{"formula": "transfer of hfac from adsorbed SiOC(CF₃)(CHC(CF₃)(O)) to the Cu(111) surface to leave an adsorbed Si atom", "case": "hfac: hexafluoroacetylacetonate", "xc": "harmonic transition-state theory on r2SCAN+rVV10//rev-vdW-DF2", "remark": "the same calculation in rev-vdW-DF2 missed its lab check on barriers; only an estimate, as no saddle converged", "log10(k_1/s⁻¹), forward step, T = 200 °C": 6.2, "log10(k_1/s⁻¹), forward step, T = 300 °C": 7.5, "log10(k_1/s⁻¹), forward step, T = 400 °C": 8.4, "log10(k_rev/s⁻¹) at 300 °C, per site at unit coverages": 10.7}
{"formula": "Ga-doped wurtzite Al₀.₇₅Sc₀.₂₅N with Ga on 16.7% of cation sites", "case": "(0001) film, 0% epitaxial strain, one Al₂₈Sc₁₂Ga₈N₄₈ SQS supercell", "xc": "PBEsol", "remark": "not checked against measurements", "longitudinal wave velocity along the c axis at constant electric displacement [km s⁻¹]": 8.52}
{"formula": "electron-impact ion-pair formation from gas-phase NbFCl₂ giving NbCl₂⁺ and F⁻", "xc": "B2GP-PLYP-D3(BJ)//ωB97X-D3(BJ)", "remark": "not checked against measurements", "reaction threshold energy from thermochemistry at 0 K [eV]": 10.49}
{"formula": "NiAl(110) (clean surface)", "case": "C atom (bonded to 3 H and Si; one of 2 alike) of intact adsorbed SiMe2(NMe2)2, surface coverage 1.08 nm⁻²", "xc": "PBEsol ΔSCF on r2SCAN+rVV10 geometries", "remark": "its lab check passed, but had no case like this; the hole is probably overscreened in this small cell", "C 1s core-electron binding energy (CEBE) from E_F on a scale anchored to one measured line [eV]": 284.98}